At the DFT-PBE level, FeCo9 (space group Amm2) (-3% uniaxial strain along [010], other dimensions held) shows a net magnetic moment of 1.68 μB per atom.

At the PBE+rVV10L level, SrCaMn2O6 (space group P4/mmm, No. 123) (remark: not the ground state) shows a net magnetic moment of 0.60 μB per atom.

At the DFT-r2SCAN level, Na2Li4MnO5 (space group I4mm, No. 107) shows a net magnetic moment of 0.25 μB per atom.

According to DFT (LDA), Fe2CoNi (space group Cm) has a net magnetic moment of 1.83 μB per atom.

According to DFT-PBEsol, WCo7 (space group P4/mmm, No. 123) has a net magnetic moment of 1.01 μB per atom.

At the PBE+U level, Sr4CuNiO6 (space group Cmcm, No. 63) shows a net magnetic moment of 0.00 μB per atom.

At the DFT-PBEsol level, HfZr2VN4 (space group C2/m) shows a net magnetic moment of 0.12 μB per atom.

At the DFT-r2SCAN level, HgFeO2 (space group Fddd, No. 70) shows a net magnetic moment of 0.00 μB per atom.

According to DFT-PBEsol, Mn2CoFe (space group P4/mmm, No. 123) has a net magnetic moment of 1.74 μB per atom.

According to PBE+U, Ba2Sr2V2O9 (space group P63/m, No. 176) has a net magnetic moment of 0.00 μB per atom.

According to DFT-PBEsol, Re2S3Te (space group P3m1) has a net magnetic moment of 0.00 μB per atom.

In the lab, FePd (disordered fcc, Fm-3m) shows a saturation moment per atom of 1.5 μB (298 K, atomically disordered). At the r2SCAN+rVV10 level, L10 FePd (space group P4/mmm) (spins alternating (100) planes) shows a net magnetic moment of 0.00 μB per atom.

According to DFT (LDA), MnLi (space group Pm-3m) (on the lattice of MnV) has a net magnetic moment of 1.51 μB per atom.

At the DFT-r2SCAN level, Sc2MnO4 (space group P4/ncc, No. 130) shows a net magnetic moment of 0.54 μB per atom.

According to PBE+U, Rb2InMnF6 (space group P-3m1) has a net magnetic moment of 0.00 μB per atom.

At the DFT-r2SCAN level, AlNi (space group P4/mmm, No. 123) (keeping the AlCu lattice) shows a net magnetic moment of 0.00 μB per atom.

At the PBE+U level, BiFeTa2O8 (space group Cm) (-1% uniaxial strain along [010]) shows a net magnetic moment of 0.42 μB per atom.

According to DFT-r2SCAN, HfTaTi2O8 (space group Pmmm, No. 47) has a net magnetic moment of 0.08 μB per atom.

According to HSEsol, Cu2F3 (space group R-3c, No. 167) (keeping the Ag2F3 lattice) has a net magnetic moment of 0.20 μB per atom.

According to SCAN, RuFe2Co (space group P4/mmm, No. 123) has a net magnetic moment of 2.18 μB per atom.

At the DFT-r2SCAN level, CaTi2Cr2O9 (space group Pmmn, No. 59) shows a net magnetic moment of 0.29 μB per atom.

Experimentally, Ni2MnSn (Fm-3m) has a saturation moment per atom of 1.05 μB (L21, spontaneous magnetisation at 4.2 or 5 K). According to DFT-PBEsol, Heusler Ni2MnSn (space group Fm-3m, No. 225) has a net magnetic moment of 0.99 μB per atom.

At the vdW-DF-C09 level, CsVAs2Te7 (space group C2, No. 5) shows a net magnetic moment of 0.17 μB per atom.

According to revPBE, CoAg4 (space group P-1, No. 2) has a net magnetic moment of 0.00 μB per atom.